Simulation summary

We ran r²SCAN+rVV10 on Ag2CdSiTe2Se2 in C2, No. 5 and found that its shortest Si–Se bond length is 2.29 angstrom, its shortest Si–Te bond length is 2.53 angstrom, its shortest Ag–Se bond length is 2.61 angstrom and its shortest Cd–Se bond length is 2.71 angstrom.

When NaScGe2O6 pyroxene (300 K) is calculated with DFT (r2SCAN), the a-axis κph within one 100 nm crystallite is 2.0 W/(m K), the lattice contribution to the thermal conductivity along b within one grain of size 100 nm is 2.1 W/(m K) and the c-axis lattice thermal conductivity of a single 100 nm grain is 3.4 W/(m K).